{"compound": "hydroxylated monoclinic HfO2(001), with 7.6 bridging OH per nm², then modified (OH replaced by F: 5.7 per nm²)", "system": "recoil ejection of HfF from the surface, kick along the outward normal to the group HfF as a whole with ligands that it shared with its neighbours, which has 4 Hf-O, 1 Hf-F and 1 F-Hf bonds to the surface and whose Hf lies 1.16 Å below the highest atom, 1.06 nm² cell at 0 K, one trajectory after a recoil of 16.4 eV", "method": "r2SCAN molecular dynamics", "remark": "may be off, as the trajectory didn't conserve energy well", "net potential-energy increase ΔE_p after 161.8 fs [eV]": 11.01, "net potential-energy increase ΔE_p after 223.3 fs [eV]": 11.95}
{"compound": "p(2×2)-reconstructed Si(100) slab (initially adsorbate-free, tilted dimers) with Cl added at a surface density of 13.5 nm⁻²", "system": "recoil ejection of SiCl3 from the surface, single trajectory, recoil energy 3.445 eV, whole SiCl3 group kicked along the outward surface normal, 1 Si–Si bond to the surface, group's Si atom 1.88 Å below the topmost atom, 1.18 nm² cell, 0 K", "method": "r2SCAN molecular dynamics", "remark": "may be off, as the trajectory didn't conserve energy well", "net potential-energy increase ΔE_p after 23.68 fs [eV]": 0.39, "net potential-energy increase ΔE_p after 51.5 fs [eV]": 1.07, "net potential-energy increase ΔE_p after 83.3 fs [eV]": 1.69, "net potential-energy increase ΔE_p after 131 fs [eV]": 2.11, "net potential-energy increase ΔE_p after 270.11 fs [eV]": 2.52, "net potential-energy increase ΔE_p after 373.45 fs [eV]": 2.58}